First-principles data

Q: What does r²SCAN+rVV10 give for a gain peak (mostly the symmetric B-H stretch of BH2 bonded to two Si) in the infrared difference spectrum (after less before, reacting groups only, field normal to the surface, 20 cm-1 line width) of the step BH3(g) → BH2* + H* (at neighbouring atoms of two dimers in one row (bare Si and bare Si)) on Si(001)-2×1 with all other surface sites capped by H (2.4 nm² surface cell) (remark: the product may have lower forms)?
A: The harmonic vibrational frequency is 2542 1/cm.

Q: What does rev-vdW-DF2 give for the band of the umbrella of CH3 bonded to C (mixed with the C-C stretch of CH bonded to two C and Ru; bend of CH bonded to two C and Ru; one mode per cell) at the reacting site after the step Ru(EtCp)2 → C14H17Ru* + H* (Ru(EtCp)2 dissociates at a C-H bond of an ethyl's CH3) on Ir(111) with a (2×2) O adlayer at quarter-monolayer coverage in fcc hollows (1.0 nm² surface cell) (remark: such values missed their lab check in r2SCAN+rVV10; the product may have lower forms)?
A: The harmonic vibrational frequency is 1357 1/cm.

Q: What does DFT (r2SCAN) give for O replacing P adjacent to O replacing P in indium monophosphide (charge +2, C2v symmetry, local vibrational mode: the 6th highest of 6, shared by the defect's O and O, in a phonon gap) (remark: its lab check passed, but had no case like this; the structure may be metastable in r2SCAN)?
A: The harmonic frequency is 223 1/cm and the ω_harm (¹⁸O substituted for ¹⁶O at both defect O atoms) is 214 1/cm.

Task: estimate the rev-vdW-DF2 result for the band of the umbrella of CH3 bonded to Si (2 modes per cell) at the reacting site after the step O-H* + SiMe3(NC4H8) → O-SiMe2(NC4H8)* + CH4 on α-cristobalite SiO2(101) with 4.9 single silanols per nm² (1.6 nm² cell) (remark: such values missed their lab check in r2SCAN+rVV10; the product may have lower forms).
Answer: intensity-weighted average harmonic wavenumber 1247 1/cm

Q: What does rev-vdW-DF2 give for the band of the Si-F stretch of F bonded to Si (mixed with the antisymmetric Si-N stretch of NH bonded to two Si; motion of the slab's own bonds; 9 modes per cell) on β-Si3N4(0001) with 6.0 F and 6.0 NH per nm² (1.5 nm² surface cell) (remark: such values missed their lab check in r2SCAN+rVV10)?
A: The intensity-weighted average harmonic wavenumber is 846 1/cm.

Task: estimate the r²SCAN+rVV10 result for the band of the symmetric Hf-N stretch of N bonded to two C and Hf (one mode per cell) at the reacting site after the step O-H* + Hf(NMe2)4 → O-Hf(NMe2)3* + HNMe2 on hydroxylated MgO(111) surface (13.1 bridging OH/nm²) (0.9 nm² surface cell) (remark: such values missed their lab check in r2SCAN+rVV10; the product may have lower forms; less sure, as it couples to atoms that were held).
Answer: harmonic vibrational frequency 515 1/cm

Task: estimate the rev-vdW-DF2 result for the band of the antisymmetric Al-N stretch of N bonded to three Al and Si (mixed with the Si-C stretch of CH3 bonded to Al and Si; the lower in wavenumber of 2 such; one mode per cell) at the reacting site after the step SiMe3(NMe2) → SiMe3* + NMe2* on bare AlN(10-10) surface (0.9 nm² surface cell) (remark: the product may have lower forms).
Answer: harmonic vibrational frequency 596 1/cm

Q: What does DFT (PBEsol) give for the band of the bend of OH bonded to two Al (mixed with the Si-O stretch of O bonded to two Al and Si; the higher in wavenumber of 2 such; 7 modes per cell) at the reacting site before the step O-SiMe3* + ZnEt2 → O-ZnEt* + SiMe3Et (earlier: SiMe3(NMe2) binds at O-H and loses NMe2 as HNMe2) on hydroxylated α-Al2O3(0001), with 15.3 bridging OH per nm² (1.4 nm² cell) (remark: such values missed their lab check in r2SCAN+rVV10)?
A: The intensity-weighted average harmonic wavenumber is 896 1/cm.

Q: What does RPBE at r²SCAN's lattice give for Cl replacing Se adjacent to interstitial H in zinc monoselenide (charge 0, C2v symmetry, local vibrational mode: the 3rd highest of 4, a bend or wag of H across its bonds to Zn and Zn)?
A: The harmonic mode frequency ω (64-site supercell, Brillouin zone sampled at one point) is 547 1/cm.

Q: What does r²SCAN+rVV10 give for the band of the in-plane vibration of H bonded to three Ru (the lower in wavenumber of 2 such; one mode per cell) at the reacting site after the step SiHMe3 → SiMe3* + H* on bare (0001)-oriented Ru (1.0 nm² surface cell) (remark: such values missed their lab check in r2SCAN+rVV10; the product may have lower forms)?
A: The harmonic vibrational frequency is 806 1/cm and the harmonic frequency with H replaced by D is 570 1/cm.

Q: What does HSE06 at r²SCAN's lattice give for Ti on Si's site next to interstitial O in 4H-SiC [P63mc] (4H polytype, charge +1, Cs symmetry, local vibrational mode: the 2nd highest of 2, mostly of atoms other than the defect's O) (remark: may lie within the host's longitudinal optical band)?
A: The harmonic frequency is 974 1/cm.

Q: What does DFT (PBEsol) give for the band of the Zr-O stretch of O bonded to two Hf and Zr (mixed with the skeletal bend at Hf bonded to Cl and six O; one mode per cell) at the reacting site after the step O-H* + ZrCl4 → O-ZrCl3* + HCl on hydroxylated m-HfO2(-111) surface (OH coverage: 2.3 nm⁻² terminal, 2.3 nm⁻² bridging) (1.3 nm² surface cell) (remark: such values missed their lab check in r2SCAN+rVV10; the product may have lower forms)?
A: The harmonic vibrational frequency is 642 1/cm.

Q: What does HSE06 at r²SCAN's lattice give for N replacing O adjacent to Zn replacing Ga in β-gallium sesquioxide [C2/m] (charge +3, at a 4-fold site of Ga and a 3-fold site of O, C1 but nearly Cs symmetry, local vibrational mode: the highest of 2) (remark: its lab check passed, but had no case like this)?
A: The harmonic frequency is 1106 1/cm.

Task: estimate the r²SCAN+rVV10 result for the band of the wag of H bonded to B and Ge (mixed with the rock of BH2 bonded to two Ge; twist of BH2 bonded to two Ge; one mode per cell) at the reacting site after the step B2H6(g) → BH3* + BH3(g) (at the two atoms of one dimer (bare Ge and bare Ge)) on Ge(001)-2×1 with all other surface sites capped by H (2.6 nm² surface cell) (remark: the product may have lower forms).
Answer: harmonic vibrational frequency 400 1/cm and harmonic frequency with H replaced by D 296 1/cm

Q: What does r²SCAN+rVV10 give for the band of the antisymmetric C-H stretch of CH3 bonded to Si (the higher in wavenumber of 2 such; 2 modes per cell) at the reacting site after the step SiMe3(NMe2) → SiMe3* + NMe2* on bare (111)-oriented Al (1.1 nm² surface cell) (remark: such values missed their lab check in r2SCAN+rVV10; the product may have lower forms)?
A: The intensity-weighted average harmonic wavenumber is 3124 1/cm, the anharmonic frequency (Morse estimate) is 2997 1/cm and the harmonic frequency with H replaced by D is 2308 1/cm.

Q: What does rev-vdW-DF2 give for the band of the bend of SiH bonded to three Ge (2 modes per cell) at the reacting site before the step H* + H* → H2(g) (at neighbouring atoms of two dimers in one row (Si-H and Si-H)) on otherwise clean Si0.25Ge0.75(001)-2×1 (2.5 nm² surface cell)?
A: The intensity-weighted average harmonic wavenumber is 572 1/cm.

Q: What does RPBE at r²SCAN's lattice give for B replacing Be adjacent to B replacing Be in bromellite (beryllium monoxide) (charge 0, C1 symmetry, local vibrational mode: the highest of 2, mainly a stretch of O-B) (remark: its lab check passed, but had no case like this)?
A: The harmonic frequency is 1185 1/cm.

Task: estimate the RPBE at r²SCAN's lattice result for P replacing Ge adjacent to interstitial F in zincblende SiGe (an ordered alloy, charge 0, C3v symmetry, local vibrational mode: the 2nd highest of 5, 2-fold degenerate).
Answer: harmonic mode frequency ω (64-site supercell, Brillouin zone sampled at one point) 434 1/cm

Q: What does PBEsol at r²SCAN's lattice give for interstitial H next to interstitial O in cubic Y2O3 [Ia-3] (charge +1, C1 symmetry, local vibrational mode: the 3rd highest of 4, mainly a stretch of O-O) (remark: its lab check passed, but had no case like this; the structure may be metastable in r2SCAN)?
A: The harmonic frequency is 903 1/cm.

Q: What does rev-vdW-DF2 give for the band of the antisymmetric Zn-F stretch of F bonded to three Zn (mixed with the skeletal bend at Zn bonded to four F and O; skeletal bend at Zn bonded to two F and two O; 10 modes per cell) on fluorinated wurtzite ZnO(10-10), with 11.9 F per nm² (1.3 nm² surface cell) (remark: such values missed their lab check in r2SCAN+rVV10; less sure, as it couples to atoms that were held)?
A: The intensity-weighted average harmonic wavenumber is 355 1/cm.

Q: What does rev-vdW-DF2 give for the band of the O-H stretch of hydrogen-bonded OH bonded to Ga and In (the lower in wavenumber of 2 such; one mode per cell) at the reacting site before the step O-H* + O-SiH2(NEt2)* → (O)2SiH2* + HNEt2 (earlier: SiH2(NEt2)2 binds at O-H and loses NEt2 as HNEt2) on amorphous InGaZnO4 with a surface OH density of 6.9 nm⁻² (1.2 nm² surface cell) (remark: such values missed their lab check in r2SCAN+rVV10; one small patch, and a learned potential made the glass)?
A: The harmonic vibrational frequency is 3100 1/cm.

Q: What does rev-vdW-DF2 give for the band of the bend of OH bonded to Hf and two La (the 3rd highest in wavenumber of 3 such; one mode per cell) at the reacting site before the step O-H* + O-HfCl3* → (O)2HfCl2* + HCl (earlier: HfCl4 binds at O-H and loses Cl as HCl) on hydroxylated (0001) surface of hexagonal La2O3 with 10.0 OH groups per square nanometer (1.2 nm² surface cell) (remark: such values missed their lab check in r2SCAN+rVV10; one of several forms of this termination)?
A: The harmonic vibrational frequency is 752 1/cm.

Task: estimate the RPBE at r²SCAN's lattice result for N replacing As adjacent to Si replacing As in gallium monoarsenide (charge -1, Cs symmetry, local vibrational mode: the 3rd highest of 6).
Answer: harmonic mode frequency ω (64-site supercell, Brillouin zone sampled at one point) 423 1/cm

Task: estimate the DFT (PBEsol) result for the band of the symmetric Mo-S stretch of SH bonded to three Mo (one mode per cell) at the reacting site after the step H2S → SH* + H* (H2S dissociates at a bond to H) on Mo(110)-(2×1)-O with O in threefold hollows at half-monolayer coverage (1.1 nm² surface cell) (remark: such values missed their lab check in r2SCAN+rVV10; the product may have lower forms).
Answer: harmonic vibrational frequency 309 1/cm

Q: What does RPBE at r²SCAN's lattice give for S on C's site next to interstitial H in C [Fd-3m] (charge -1, Cs symmetry, local vibrational mode: the 3rd highest of 3, a bend or wag of H across its bond to S)?
A: The harmonic frequency is 1691 1/cm.

Task: estimate the hybrid DFT (HSE06) result for O replacing Se adjacent to a vacancy on the Se sublattice in 2H-tungsten(IV) selenide [P6_3/mmc] (2H polytype, at the measured lattice, charge -1, Cs but nearly C3v symmetry, local vibrational mode: the 3rd highest of 3).
Answer: harmonic frequency 485 1/cm

Task: estimate the RPBE at r²SCAN's lattice result for Al replacing Zn adjacent to N replacing Te in zinc telluride (charge 0, C3v symmetry, local vibrational mode: the highest of 4 found about its light atoms, shared by the defect's Al and N) (remark: further local modes may be missing).
Answer: harmonic mode frequency ω (64-site supercell, Brillouin zone sampled at one point) 636 1/cm

Q: What does RPBE at r²SCAN's lattice give for N replacing O in rhombohedral lanthanum aluminium oxide [R-3c] (charge +3, C1 symmetry, local vibrational mode: the 2nd highest of 3 found about its light atoms) (remark: its lab check passed, but had no case like this)?
A: The harmonic frequency is 874 1/cm.

Task: estimate the DFT (r2SCAN) result for N replacing O adjacent to Y replacing Hf in hafnium zirconate [Pc] (polar orthorhombic phase, Hf and Zr in alternate (001) planes, charge +2, at a 3-fold site of O, C1 symmetry, local vibrational mode: the only one) (remark: its lab check passed, but had no case like this).
Answer: harmonic frequency 939 1/cm and harmonic vibrational frequency with the defect's ¹⁴N replaced by ¹⁵N 919 1/cm

Q: What does RPBE at r²SCAN's lattice give for O on N's site next to Sn on Ga's site in wurtzite GaN [P63mc] (charge 0, Cs symmetry, local vibrational mode: the only one, in a phonon gap) (remark: its lab check passed, but had no case like this)?
A: The harmonic frequency is 348 1/cm.

Q: What does r²SCAN+rVV10 give for the band of the antisymmetric Si-C stretch of CH3 bonded to Si (mixed with the rock of CH3 bonded to Si; 2 modes per cell) at the reacting site after the step SiMe3(NMe2) → SiMe3* + NMe2* on bare monoclinic ZrO2(-111) (1.3 nm² cell) (remark: such values missed their lab check in r2SCAN+rVV10; the product may have lower forms)?
A: The intensity-weighted average harmonic wavenumber is 681 1/cm and the harmonic frequency with H replaced by D is 555 1/cm.